DFT results

1. bare Ge(100), with buckled dimers (p(2×2)), surface Ge atom (bonded to 3 Ge, and to N of the adsorbate; 0.5 Å below the adsorbate-free surface's top heavy atom; one of 2 alike) beside the adsorbed product of the step Zr(NMe2)4 → Zr(NMe2)3* + NMe2*, coverage 0.78 per nm²: r2SCAN ΔSCF on r2SCAN+rVV10 geometries (remark: its lab check passed, but had no case like this; a 3p hole stands in for the 3d one; the product may have lower forms) core-level Ge 3d5/2 binding energy (from the vacuum level of the adsorbate-free surface, calibrated to one measured line) 33.93 eV, core-level Ge 3d5/2 binding-energy shift (relative to the substrate's own line) 0.13 eV, initial-state part of the Ge 3d5/2 shift (relative to the substrate's own line) -0.07 eV, final-state (screening) part of the Ge 3d5/2 shift (relative to the substrate's own line) 0.20 eV